Simulation summary

[r²SCAN] Mo₂Nb₃Ru in P3̄m1: crystal density = 9.67 g/cm3, decomposition energy ΔE_d (compound minus competing phases) = 1 meV atom⁻¹, atomisation energy per atom = 6.38 eV/atom, density of states at the Fermi level = 0.61 per eV per atom
[r²SCAN] ZnAlSbTe in Pmm2: crystal density = 4.88 g/cm3, decomposition energy ΔE_d (compound minus competing phases) = 45 meV atom⁻¹, atomisation energy per atom = 2.84 eV/atom
[r²SCAN] AlTi₅Zn₂ in I4/mmm: crystal density = 5.13 g/cm3, decomposition energy ΔE_d (compound minus competing phases) = 13 meV atom⁻¹, atomisation energy per atom = 4.01 eV/atom, density of states at the Fermi level = 0.63 per eV per atom
[r²SCAN] Ag₂BInSe₄ in I4̄: crystal density = 5.81 g/cm3, decomposition energy ΔE_d (compound minus competing phases) = 32 meV atom⁻¹, atomisation energy per atom = 3.38 eV/atom
[r2SCAN+rVV10] Bi₂MgSn₂ in Cmc2₁: crystal density = 7.66 g/cm3, decomposition energy ΔE_d (compound minus competing phases) = 133 meV atom⁻¹, atomisation energy per atom = 2.74 eV/atom, density of states at the Fermi level = 0.30 per eV per atom
[r²SCAN] Y₂Ru₂O₇ (yttrium ruthenate) in Fd3̄m: crystal density = 6.25 g/cm3, decomposition energy ΔE_d (compound minus competing phases) = -19 meV atom⁻¹, atomisation energy per atom = 6.16 eV/atom
[r²SCAN] double perovskite O₆OsSr₂Y: crystal density = 6.63 g/cm3, decomposition energy ΔE_d (compound minus competing phases) = -56 meV atom⁻¹, atomisation energy per atom = 6.04 eV/atom
[r²SCAN] YB12 in Fm-3m: crystal density = 3.46 g/cm3, decomposition energy ΔE_d (compound minus competing phases) = -11 meV atom⁻¹, atomisation energy per atom = 6.30 eV/atom, density of states at the Fermi level = 0.07 per eV per atom; vs expt.: density = 3.43 g/cm³ (X-ray density)
[r²SCAN] half-Heusler AlLiSi: crystal density = 1.99 g/cm3, decomposition energy ΔE_d (compound minus competing phases) = -102 meV atom⁻¹, atomisation energy per atom = 3.54 eV/atom
[r2SCAN+rVV10] Cd₄Te₅Zn in R3m: crystal density = 5.75 g/cm3, decomposition energy ΔE_d (compound minus competing phases) = 13 meV atom⁻¹, atomisation energy per atom = 2.44 eV/atom
[r²SCAN] Ag₈Pt in I4/mmm: crystal density = 11.51 g/cm3, decomposition energy ΔE_d (compound minus competing phases) = 9 meV atom⁻¹, atomisation energy per atom = 3.20 eV/atom, density of states at the Fermi level = 0.25 per eV per atom
[r2SCAN+rVV10] GeO (germanium monoxide) in P2₁2₁2₁: crystal density = 4.95 g/cm3, decomposition energy ΔE_d (compound minus competing phases) = 212 meV atom⁻¹, atomisation energy per atom = 4.67 eV/atom
[r2SCAN+rVV10] NbTi₂Zn in Fm3̄m: crystal density = 6.55 g/cm3, decomposition energy ΔE_d (compound minus competing phases) = 87 meV atom⁻¹, atomisation energy per atom = 4.62 eV/atom, density of states at the Fermi level = 1.00 per eV per atom
[r²SCAN] O₆RaTa₂ in Cmcm: crystal density = 8.98 g/cm3, decomposition energy ΔE_d (compound minus competing phases) = -81 meV atom⁻¹, atomisation energy per atom = 7.08 eV/atom
[optB86b-vdW] CaPtF₆ (calcium hexafluoroplatinate) in R3̄: crystal density = 5.06 g/cm3, decomposition energy ΔE_d (compound minus competing phases) = -89 meV atom⁻¹; vs expt.: density = 4.86 g/cm³ (LiSbF6 type, powder)
[r²SCAN] BKN₂Na₂ in I4/mmm: crystal density = 2.26 g/cm3, decomposition energy ΔE_d (compound minus competing phases) = -36 meV atom⁻¹, atomisation energy per atom = 3.78 eV/atom